Computed values

- indium telluride InTe, two-dimensional crystal, +1% biaxial strain in its plane: GGA-PBE ionization energy 5.4 eV
- HfNI, two-dimensional crystal: SCAN ionization energy 5.3 eV
- cadmium fluoride CdF2, two-dimensional crystal: DFT-LDA ionization energy 9.0 eV
- gallium selenide GaSe, two-dimensional crystal, +1.6% biaxial strain in its plane: PBE0@PBE ionization energy 6.6 eV